Simulation summary

K2NiOsO6 in Fm-3m | r2SCAN+U | density 5.81 g/cm³ | energy above competing phases 49 meV/atom
chlorine trifluoride in P-1, triclinic | r2SCAN+rVV10 | density 2.71 g/cm³ | energy above competing phases 10 meV/atom | cohesive energy 1.72 eV/atom [observed: ClF3 (solid, Pnma): density = 2.53 g/cm³ (153 K)]
AlCrSi₂ in P4₂/mnm, tetragonal | DFT (r2SCAN) | density 3.78 g/cm³ | energy above competing phases 216 meV/atom | cohesive energy 4.09 eV/atom
AgAsBa₄Te₂ in I4/mmm, tetragonal | DFT (r2SCAN) | density 4.85 g/cm³ | energy above competing phases 91 meV/atom | cohesive energy 3.75 eV/atom
F₆InLiRb₂ in C2/c, monoclinic | DFT (r2SCAN) | density 3.47 g/cm³ | energy above competing phases 62 meV/atom | cohesive energy 4.04 eV/atom
Br₁₂Cr₃Cs₄Mg in Im-3, cubic | DFT (r2SCAN) | density 4.48 g/cm³ | energy above competing phases 30 meV/atom | cohesive energy 3.09 eV/atom | states at Fermi level 0.04 per eV per atom
RhSiY₄ in P4/mcc, tetragonal | DFT (r2SCAN) | density 5.32 g/cm³ | energy above competing phases 91 meV/atom | cohesive energy 5.03 eV/atom | states at Fermi level 0.62 per eV per atom
Tb2Pt3AuGe2 in P21, no spin | DFT (PBE) | density 13.56 g/cm³ | states at Fermi level 0.46 per eV per atom